Simulation summary

According to PBEsol, the (110) orthorhombic CuAuBa2 surface (space group Amm2) (film thickness 9.7 Å) has an E_vac − E_F of 2.48 eV.

At the HSE06 level, the (110) orthorhombic ZnSr2PAs surface (space group Cmc21) (film thickness 12.2 Å) shows an E_vac − E_VBM of 2.98 eV.

At the r2SCAN level, an In-for-Mg substitution (InMg) in cubic GaPd2Mg (space group Fm-3m) (1 of 8 replaced) shows an a-axis lattice constant of 6.223 Å, a mean dopant-site bond length (CN = 8) of 2.722 Å and a relative variation of the volume per atom of 1.162 %.

According to r2SCAN, a neutral missing Rh atom (VRh) (site 1 of 2) in monoclinic PtRh3Te8 (space group C2/m) (supercell of 36 atoms) has a mean outward relaxation of the nearest neighbours around the defect of -0.050 Å and a largest displacement of a host atom of 0.358 Å.